{"formula": "F⁻-induced scission of the Ge-H bond of GeH(GeH₃)₂-H (a Ge model cluster) in water", "case": "no further explicit waters, etchant at 1 mol/L, direct path with no adduct", "xc": "DLPNO-CCSD(T)/CBS//B3LYP-D4 plus ωB97M-V/SMD solvation", "remark": "this method missed its lab check; rough, as its top isn't a saddle; with so few waters the separated reactants lie too high, so the etchant seems too reactive; ωB97M-V's barriers for Ge and SiGe are far above those from measured etch rates", "Gibbs energy barrier at 25 °C (largest rise from the reactants or any minimum reached first) [kJ/mol]": 122.2, "log10 of the Eyring rate per bond in s⁻¹ (25 °C, 1 mol/L of etchant)": -8.6}
{"formula": "H₃PO₄-assisted Si(NHSiH₃)(NH₂)₂-NH₂ + H2O reaction (aqueous Si–N cleavage, silicon nitride cluster model)", "case": "3 further explicit waters, etchant at 1 mol/L, an alternative to the lowest path found, associative path", "xc": "ωB97M-V/SMD//B3LYP-D4", "remark": "this method missed its lab check; ωB97M-V's Si-N barriers are far below those from measured etch rates", "Gibbs energy barrier at 25 °C (largest rise from the reactants or any minimum reached first) [kJ/mol]": 30.0}